DFT results

compound, symmetry, system, functional, remark, result
a-InGaZnO₄ cooled at a rate of 3 × 10¹² K/s, -, "O atom (bonded to 4 In and 1 Zn; 2.68 Å from the defect) at an O vacancy holding one H (charge -1; as H on metal; the missing O was bonded to 2 In and 1 Ga; nearest metals Ga at 1.7 Å, In at 1.8 Å, In at 2.2 Å, Ga at 3.3 Å and Zn at 3.5 Å)", r2SCAN meta-GGA, "not checked against measurements; a learned potential made the glass; it may ionize in a larger cell; metals trap two of the electrons, and in HSE06 such forms are almost never as stable as charge +1; without the cell's charged background, about 0.2 eV higher per unit of positive charge; with the core hole its sign may differ", initial-state oxygen 1s core-electron binding energy minus its mean value in the film without defects -0.23 eV; initial-state O 1s core-level binding energy shift relative to the same atom in the defect-free structure -0.30 eV
"CH3-terminated a-SiO₂ (a proxy for SiOCH, with Si-CH₃ and OH coverages of 2.8 and 1.4 nm⁻², respectively) holding the species formed in O-H* + MoF₆ → O-MoF₅* + HF", -, "reaction MoF5* + H2 → MoHF4* + HF, 1.45 nm² cell, gas at 10 Pa", transition-state theory on optB88-vdW//r2SCAN+rVV10, not checked against measurements; one patch of a glass that a learned potential made; the slab may have a lower form, "kB T² d ln k/dT for the reaction from the adsorbed state at 250 °C 1.70 eV; log10 k_fwd (k_fwd in s⁻¹, adsorbed reactant) at 250 °C -6.8; lg(k_rev/s⁻¹), T = 250 °C 7.3; Ea,des of the gaseous product at 250 °C (Arrhenius) 0.45 eV; log10 k_des (k_des in s⁻¹) for the gaseous product at 250 °C 11.5; lg of the reactive collision probability at the surface at 250 °C -18.6"
perovskite (BaTiO₃)_8 cell with 2 H inserted interstitially and 1 of the Ba sites left empty, -, "lowest arrangement found, stress-free, space group P1", r2SCAN+rVV10, not checked against measurements, O weight at the valence band maximum (VBM) 0.99; fraction of Ti character at the bottom of the conduction band 0.92; fraction of O character at the bottom of the conduction band 0.07
single Ru adatom on a pseudomorphic Ru monolayer on Ta(110), -, -, DFT (PBEsol), "the adatom is partly embedded, or the surface buckles under it; the clean slab's structure differs between functionals; the added element's arrangement is assumed", "d(ad–Ru), shortest, most stable site 2.38 Å; height above the topmost atom of the clean surface at the most stable adsorption site 0.38 Å; Bader partial charge at the energetically preferred site -0.37 e; adatom local spin magnetic moment, magnitude, by Hirshfeld analysis at the energetically most favourable site 0.00 μ_B"
NH₂* → NH* + H* on the Ni/Si-terminated NiSi(010) surface (lattice parameters b < a < c), -, -, rev-vdW-DF2, this method missed its lab check, barrier height from the adsorbed reactant to the transition state 1.07 eV
Lu-doped wurtzite Al₀.₆₇Sc₀.₃₃N with Lu on 4.17% of cation sites, -, "stress-free, one quasi-random Al30Sc16Lu2N48 cell", r2SCAN+rVV10, -, calculated density 3.767 g/cm3; effective polar phonon frequency perpendicular to c 604 cm-1; effective IR-active phonon frequency for E ∥ c 478 cm-1
IrO2, P42/mnm, "Ru migration by the vacancy mechanism, on Ir's site, paired with a vacancy of Ir", optB86b-vdW on r2SCAN geometries, not checked against measurements, binding energy of the solute–vacancy pair (positive values mean binding) 0.02 eV
ZnO (zinc oxide), -, "Vac(O)-N(O) complex, in its lowest form at each charge", DD-r2SCAN, not checked against measurements, "relaxation volume in charge state -1 with the Fermi level at the valence band maximum -7.4 Å^3; relaxation volume ΔV_rel of the -1 charge state, Fermi energy at the conduction band edge -9.9 Å^3; strain derivative of the defect formation energy, dE_f/dε, for biaxial tension in the (001) plane, q = -1, EF at the VBM 97 meV/%; lowest slope of formation energy vs. tensile strain among defect orientations, uniaxial stress along [100], charge -1, Fermi level at the valence band maximum 24 meV/%; maximum strain derivative of the defect formation energy over orientations, uniaxial tension along [100], charge state -1, Fermi level at the VBM 32 meV/%"
"m-HfO₂ (1̄01) slab in vacuum (P21/c, 8 cation layers)", -, with 1 H2O taken up on each face per 35 Å² cell, r2SCAN+rVV10, not checked against measurements, "Δd_1,2/d_bulk (cation layers counted from the surface, average of both surfaces) -5.8 %; Δd_2,3/d_bulk (cation layers counted from the surface, average of both surfaces) 3.7 %; Δd_3,4/d_bulk (cation layers counted from the surface, average of both surfaces) 0.4 %; Δd_4,5/d_bulk (cation layers counted from the surface, average of both surfaces) -0.1 %"
Ti + Sb system (two neutral atoms in free space), -, "lowest electronic state found, the interaction energy over the bare nuclei's repulsion", scalar-relativistic r2SCAN, not checked against measurements; r2SCAN's free Ti atom has a configuration that isn't the lowest in CCSD(T), screening function at r = 1.6 Å 0.00136; screening function at r = 1.8 Å 0.000540; screening function at r = 2 Å 7.53e-05; screening function at r = 2.2 Å -0.000174; screening function at r = 2.4 Å -0.000288
ZnSe (zinc selenide), -, "Naᵢ center, in the growth that favours it most, with chemical potentials relative to the elements of -1.11 eV for Na", r2SCAN with HSE06 band edges + a hydrogenic model with r2SCAN's band mass, a lower state may be missing; not checked against measurements, ΔEf(q = 0) with the Fermi energy at the VBM 2.09 eV
porous carbon-doped oxide (SiCOH) with a methyl-to-silicon ratio of 2:3 (Si₂₇C₁₈O₄₅H₅₄ supercell), -, "one HF molecule, at one cell's bottleneck, centred 2.25 Å from the nearest atom of the undisturbed glass, closest contact F to H 2.40 Å, at the transition state", r2SCAN+rVV10, "the glass is a bond-switching model; the top is approximate, as no saddle converged", maximum guest harmonic frequency in the frozen-host approximation 4010 cm-1; 2nd largest harmonic wavenumber of the guest species with the host immobilized 320 cm-1; 3rd highest harmonic normal-mode frequency of the gas species with the glass network fixed 100 cm-1; 4th highest harmonic frequency from the guest-only partial Hessian 80 cm-1; 5th highest harmonic frequency from the guest-only partial Hessian 50 cm-1
rutile TiO₂:Ga (3 Ga_Ti + 1 Ga_i per 16 f.u.), -, "lowest arrangement found, stress-free, space group P1, the ideal rutile cell's axes a ≤ b", DFT (PBEsol), the same calculation in PBEsol on the r2SCAN+rVV10 structure missed its lab check; the rutile cell can't hold a distortion that may lower it, high-frequency dielectric constant along a 5.92; relative permittivity at optical frequencies for E ∥ b 5.84; optical-frequency dielectric constant for E ∥ c 7.11
monoclinic zirconium dioxide, #14, "W(Zr) center, net spin 1 μB at charge +1 and 2 μB at charge 0", r2SCAN meta-GGA, the host also self-traps holes; such values missed their lab check, full width at half maximum of the emission band at 0 K for hole capture at charge 0 0.52 eV
zinc-blende CdS, F-43m, "interstitial P, with the pure elements as reservoirs", HSE06 hybrid DFT, a lower state may be missing; not checked against measurements, defect formation enthalpy with the Fermi energy at midgap 2.65 eV; lowest-formation-energy charge state at midgap 1 e; ΔEf(q = +3) with the Fermi energy at the VBM -0.13 eV; ΔEf(q = +2) with the Fermi energy at the VBM 0.69 eV; ΔEf(q = +1) with the Fermi energy at the VBM 1.60 eV; ΔEf(q = 0) with the Fermi energy at the VBM 3.01 eV
HfO₂ (polar orthorhombic Pca2₁) doped with Al on 6.25% of the cation sublattice and charge-balanced by vacancies on 1.56% of O sites, -, "stress-free, one quasi-random Hf30Al2O63 cell, uniform polarization reversal with oxygen crossing the cation planes, through Pbcm", r2SCAN+rVV10, -, V‡ per cation site 32.03 Å^3; calculated bandgap energy (at the transition state) 4.00 eV
one Ag atom on defect-free freestanding single-layer 1H-MoSe₂, -, -, rev-vdW-DF2 on r2SCAN+rVV10 geometries, the same calculation in r2SCAN+rVV10 missed its lab check, "binding energy at the global-minimum site with respect to the free atom, positive if bound 0.69 eV; ETS (through-sheet penetration, free atom = 0) 3.48 eV"
"O vacancy with two H inside, in amorphous InGaZnO (cation ratio In:Ga:Zn = 3:1:2)", -, "7 sampled sites that can trap electrons, Fermi level at the conduction band minimum", DD-PBE0, a learned potential made the glass; not checked against measurements, percentage of sites with q = +2 as the lowest-energy charge state 100 %
a shorted capacitor of wurtzite Al0.67Sc0.33N (0001) between Pt(111) electrodes, -, "8 cation planes thick, ordered alloy with zigzag chains of the rarer cation, fcc Pt strained to fit the film, abrupt single-domain model, with Si in place of all the outermost cations at its top interface, polarized toward the top interface, at the interface that the polarization points away from", r2SCAN+rVV10, not checked against measurements; an electrode reconstructed, height of the first electrode layer above the film's outermost cations 2.58 Å; rumpling of the electrode's first atomic plane 0.41 Å; Bader charge per unit area of the electrode half nearer the interface 0.67 e/nm²; ⟨q_Bader⟩ of the film's outermost N atoms -1.82 e; height of the film's outermost N atom relative to its last cation plane 0.51 Å
MgO(100) (clean surface), -, "surface Mg atom (bonded to 5 O, and to F of the adsorbate; level with the adsorbate-free surface's top heavy atom; one of 2 alike) beside intact adsorbed CF2, coverage 0.71 per nm²", r2SCAN ΔSCF on r2SCAN+rVV10 geometries, "its lab check passed, but had no case like this; at best metastable, as a reacted form is lower", "ΔBE(Mg 2p3/2) vs. the substrate peak 1.06 eV; Mg 2p3/2 core-level shift excluding final-state screening, relative to the same line of the substrate 0.74 eV; final-state (screening) contribution to the Mg 2p3/2 binding energy shift from the substrate line 0.32 eV"
"a-Si₂N₂O surface with 1.7 NH₂ nm⁻², 3.4 OH nm⁻² and 3.4 NH nm⁻²", -, "reaction N-H* + GeCl4 → N-GeCl3* + HCl, 1.18 nm² cell, gas at 10 Pa", transition-state theory on ωB97M-V//r2SCAN+rVV10, r2SCAN+rVV10 missed its lab check on sticking probabilities; includes a surface proton's move; its edge-sharing tetrahedra may be unusually reactive; one patch of a glass that a learned potential made; the slab has a lower form, "kB T² d ln k/dT for the reaction from the adsorbed state at 250 °C 0.69 eV; log10 k_fwd (k_fwd in s⁻¹, adsorbed reactant) at 250 °C 6.0"
"aqueous conversion of [BiCl5(H2O)]²⁻ (octahedral, singlet) to [BiCl5]²⁻ (square pyramidal, singlet)", -, balanced by liquid water, r2SCAN-D4/SMD//B3LYP-D4 with no outer waters, not checked against measurements, standard Gibbs energy change at 25 °C -1.5 kJ mol⁻¹
the gas-phase reaction SiHMe(OEt)2 → SiH2Me(OEt) + MeCHO, -, -, transition-state theory on PBE0-D3(BJ), not checked against measurements, decadic logarithm of k∞ in s⁻¹ at a temperature of 200 °C -16.7; decadic logarithm of k∞ in s⁻¹ at a temperature of 300 °C -11.5; decadic logarithm of k∞ in s⁻¹ at a temperature of 400 °C -7.8
the gas-phase dissociative electron attachment e⁻ + SiH3(NH2) → SiH3⁻ + NH2, -, -, PBE0-D3(BJ)//ωB97X-D3(BJ), not checked against measurements, thermodynamic threshold (T = 0 K) 2.86 eV